Simulation summary

## Cu2CrGeSe4 [No. 121], -3% biaxial strain parallel to (001)
DFT-r2SCAN results
magnetic moment per atom: 0.48 Bohr magnetons per atom